## trigonal Cs2Bi2Re2O11 (space group P3)
DFT-r2SCAN results
V/N: 22 Å^3/atom

## rhombohedral PrZr3F15 (space group R3m)
DFT-r2SCAN results
remark: without LO-TO splitting
highest-frequency Γ mode without LO–TO splitting: 653 cm⁻¹

## cubic Rb3PO4 (rubidium phosphate) (space group P213)
DFT-r2SCAN results
V/N: 19 Å^3/atom

## monoclinic RuRhSb2 (space group P21/c), no spin
DFT-r2SCAN results
enthalpy of formation: -0.4 eV per atom